HISS gives a Ga dangling bond (backed by two As and one O) with Si in place of the Ga near the interface of Al2O3 on Ga-terminated GaAs(001) (0.7 Å deep in GaAs, from interface 1 at its cation-terminated top (001) face bordering Al2O3) (remark: one site in one model; the same calculation in HSE06 missed its lab check) a defect transition level (+1/0) above E_V of GaAs of 0.80 eV.